Computed values

Calculations on decomposition of adsorbed CH$_2$NH to adsorbed CH$_2$ and adsorbed NH on N/Ti-terminated TiN(100) with rev-vdW-DF2 (remark: this method missed its lab check; the barrier may be too low, as DFT didn't follow the whole path) yield an activation energy (E$_a$) relative to the adsorbed reactant state of 1.88 eV and a TS energy vs. gas-phase reactant of 0.84 eV.

With rev-vdW-DF2, we obtain for PH$_2$(ads) on CoSi$_2$(111) with Si termination (remark: this method missed its lab check) a ΔE$_{form}$ (ref. PH$_3$(g) and H$_2$(g)) of -1.05 eV.

Calculations on the dissociation of an isolated SiCl$_3$(NH$_2$) molecule into SiCl$_2$(NH$_2$) and Cl⁻ upon capture of a free electron with B2GP-PLYP-D3(BJ)//ωB97X-D3(BJ) (remark: not checked against measurements) yield an E$_{th}$ (thermochemical, 0 K) of 1.17 eV.

With PW6B95-D3(BJ)//ωB97X-D3(BJ), we obtain for the gas-phase ligand exchange SiH2Cl2 + Zn(C2H5)2 → SiHCl2CH2CH3 + ZnH(C2H5) (remark: not checked against measurements) an enthalpy of reaction at 298 K of -42.1 kJ mol⁻¹.

Calculations on the nearest metal to an H on metal at an O vacancy holding one H (charge -1; with two electrons trapped on metals) in Ga$_2$O$_3$ (amorphous) with HSE06 ΔSCF on r2SCAN geometries (remark: not checked against measurements; a learned potential made the glass; without the cell's charged background, about 0.2 eV higher per unit of positive charge; some sites include a lasting rearrangement of the glass; most sites are probably less stable than at charge +1) yield an average Ga 2p chemical shift at 10 gallium sites from the mean gallium binding energy in the defect-free film of -0.10 eV, a lower end of the range of Ga 2p binding-energy shifts ΔE$_b$ at 10 Ga sites (zero at the Ga mean of the film without defects) of -0.57 eV, an E$_b$(Ga 2p, highest of 10 Ga sites) − E$_b$(Ga 2p, defect-free film mean) of 0.43 eV, a mean Ga 2p binding-energy shift of the 3 sites coordinated by 3 O and 1 H, referenced to the mean for Ga in the defect-free film of -0.11 eV and a mean Ga 2p binding-energy shift of the 7 sites coordinated by 4 O and 1 H, referenced to the mean for Ga in the defect-free film of -0.10 eV.

With RPBE on rescaled r2SCAN geometries, we obtain for a free-standing 2.28 nm thick (001) film of TaP (space group I41md) (16 atomic layers, unlike faces with the top one Ta-terminated) (remark: not checked against measurements) an excess energy with respect to bulk at 0 K of 0.199 eV/atom and an excess energy per unit nominal surface area at 0 K of 2.27 J/m^2.

Calculations on gaseous WO⁻ (quartet, anion of: tungsten monoxide) with B2GP-PLYP-D3(BJ)//ωB97X-D3(BJ) (remark: the doublet is spin-contaminated, so the true gap may differ much) yield an E$_{elec}$(S = 1/2) − E$_{elec}$(S = 3/2) of 0.33 eV.

Calculations on the clean, flat (010) facet of CrB-structured ZrAl with Zr termination (termination whose next layer down is (Al) at a depth of 0.96 Å, minimal surface unit cell) with DFT-r2SCAN (remark: not checked against measurements) yield an interband reflection probability of electrons of 0.15.

Calculations on gaseous IrF6 (name: iridium hexafluoride) with B2GP-PLYP-D3(BJ)//ωB97X-D3(BJ) (remark: not checked against measurements; includes a large, rough spin-orbit shift) yield an EA_v of 5.42 eV, an electron affinity (adiabatic) of 5.73 eV and an anion VDE of 5.96 eV.

Calculations on gaseous Ga(allyl)Me2⁺ (doublet, cation of: (allyl)dimethylgallium) with ωB97X-D3(BJ) yield a shortest central atom–ligand distance d(Ga–C) of 1.925 Å, a longest Ga–C distance from the central atom to a ligand of 2.635 Å, a θ(C–Ga–C) of 151 °, a smallest C-Ga-allyl angle of 103 degrees and a largest C-Ga-allyl angle of 106 degrees.

Calculations on an O atom (bonded to 1 In and 2 Ga; 2.87 Å from the defect) at an O vacancy holding two H (charge +2; as one H on metal and a hydroxyl; the missing O was bonded to 4 Ga; nearest metals Ga at 1.8 Å, Ga at 2.0 Å, Ga at 2.2 Å, Ga at 2.2 Å and Ga at 3.3 Å) in amorphous indium-gallium oxide (1:2 In:Ga) with DFT-r2SCAN (remark: not checked against measurements; a learned potential made the glass; without the cell's charged background, about 0.2 eV higher per unit of positive charge; with the core hole its sign may differ) yield an O 1s BE shift (initial state only) vs. mean O BE of the defect-free film of 0.91 eV and an O 1s BE shift (initial state only, same atom, defective minus pristine) of 0.30 eV.

With r2SCAN+rVV10 on rescaled r2SCAN geometries, we obtain for the bound vacancy–oxygen pair in Nb (space group Im$\bar{3}$m) (O coordinated by 5 Nb, vacancy formation energy included, O referenced to gas-phase O$_2$) (remark: not checked against measurements) an energy of solution ΔE$_{sol}$ (ZPE not included) of -2.26 eV and a solution energy E$_{sol}$ with r²SCAN ZPE of -2.23 eV.